Calculated properties

At the r2SCAN+D3(BJ)-ATM level, the (001) surface of VOF (P41212) (7.6 Å film) shows a largest spin moment on one atom of 1.741 μB.